V4Mo3Ir (P4/mmm, No. 123) by DFT (r2SCAN) → formation energy from the elements -0.24 eV per atom
Mg2HfTiN4 (P-1, No. 2), ordered variant in P-1 by DFT (r2SCAN) → formation energy from the elements -1.67 eV per atom
ZrTiFe2Ir2Ga2 (I222, No. 23) by MS-B86bl (remark: doubtful: it includes the strain energy of another functional's geometry) → formation energy from the elements -0.55 eV per atom
AlB4N3P2 (Fmm2, No. 42) by r2SCAN+rVV10 → formation energy from the elements -0.44 eV per atom